{"compound": "full-Heusler MnCo2Sn", "system": "+1.5% strain applied along the [110] axis", "method": "SevenNet-l3i5 (machine-learned potential)", "wavenumber of the lowest-lying optical phonon at the Brillouin zone centre (negative if imaginary) [1/cm]": 113.5}